Simulation summary

Compound; Symmetry; Case; Theory; DOS within ~0.2 eV of E_F [states/eV per atom]
TaCuGe; Pnma, No. 62; (001) face, thickness t = 7.4 Å; DFT-PBEsol; 0.526
TiRu2Pt2Al3; P4mm; (110) surface, 8.7 Å film; DFT (r2SCAN); 0.488